Computed values

When the cobalt iridium germanide CoIrGe<sub>2</sub> (Pmn2<sub>1</sub>) (-2% uniaxial strain along [010]) is calculated with HSE06 (remark: doubtful: it relaxed to a cell whose proportions differ from the given one's by over 8%), the calculated E<sub>gap</sub> is 0.00 eV.

When the barium lutetium oxide Ba<sub>3</sub>Lu<sub>2</sub>O<sub>7</sub> (I4/mmm) (+2% biaxial strain in the (110) plane, other dimensions held) is calculated with r2SCAN, the mean density of states in a window of roughly ±0.4 eV centred on E<sub>F</sub> is 0.984 states/eV per atom, the energy relative to the unstrained structure is 9.790 meV per atom and the mean in-plane stress (negative in compression) is 4.258 GPa.

When SrLaAuSTe<sub>2</sub> (Cmcm) (+1.6% biaxial strain in the (001) plane) is calculated with HSE06, the calculated E<sub>g</sub>^dir is 1.427 eV.

We ran PBEsol on Mg2CdZnSe4 (Cm) and found that its calculated E<sub>gap</sub> is 1.52 eV.

We ran PBEsol on the lithium gallium oxide LiGaO<sub>2</sub> (I-42d) and found that its formation enthalpy is -2.07 eV/atom.

We ran PBEsol+DMFT on intermetallic NbCuAg (P6<sub>3</sub>/mmc) and found that its calculated E<sub>gap</sub> is 0.00 eV.

When CaLa2YRu (P4/mmm) is calculated with PBEsol, the calculated E<sub>gap</sub> is 0.00 eV.

We ran PBEsol on the barium rhenium hydride Ba<sub>2</sub>ReH<sub>7</sub> (Cm) (+1.6% biaxial strain in the (001) plane, other dimensions held) (remark: without LO-TO splitting) and found that its highest-frequency Γ mode without LO–TO splitting is 1972 cm^-1.

We ran PBEsol+DMFT on TiPt2Se5Te (Cm) and found that its largest persistent d-electron local moment in the paramagnet is 0.000 Bohr magnetons and its max. instantaneous d moment is 1.484 Bohr magnetons.

When Ba2AuCu (P4/mmm) is calculated with MS1 (remark: doubtful), the ⟨v<sub>F</sub>⟩ is 4.218 10⁵ m/s.

We ran r2SCAN+D3(BJ) on the zirconium tin platinum selenide ZrSnPt<sub>3</sub>Se<sub>10</sub> (P3m1) (at 1.5 GPa) and found that its calculated E<sub>gap</sub> is 0.00 eV.

We ran PBEsol on the cadmium nickel silicide CdNi<sub>2</sub>Si<sub>2</sub> (I4/mmm) and found that its isotropically averaged Drude plasma energy is 5.538 eV, its intraband plasma energy for polarisation parallel to the basal plane is 5.663 eV, its Drude ħω_p (c-axis component) is 5.280 eV, its ρ<sub>0λ</sub> averaged over transport directions is 9.686 10⁻¹⁶ Ω m², its in-plane ρ<sub>0</sub> × λ (⊥ c) is 9.354 10⁻¹⁶ Ω m² and its c-axis resistivity scaling figure of merit (ρ<sub>0λ</sub>) is 10.43 10⁻¹⁶ Ω m².